{"formula": "InAuCuBi", "sg": "P3m1", "case": "(11-20) surface, 6.5 Å film", "xc": "PET-MAD-S 1.6 (machine-learned potential)", "specific surface energy [J/m^2]": 0.70}
{"formula": "CdZn₄Se₄Te (1 0 0) surface", "sg": "No. 119", "case": "6.2 Å film", "xc": "PET-OMAD-S (machine-learned potential)", "specific surface energy [J/m^2]": 0.38}
{"formula": "Sr₂CeO₄ (distrontium cerate)", "sg": "No. 55", "case": "(1 0 0)-oriented surface, 9.1 Å film", "xc": "SevenNet-0 (machine-learned potential)", "specific surface energy [J/m^2]": 0.98}
{"formula": "TaZn₃ (101̄1) surface", "sg": "No. 194", "case": "9.4 Å film", "xc": "r²SCAN+SOC", "remark": "doubtful: it includes the strain energy of another functional's geometry", "specific surface energy [J/m^2]": 2.26}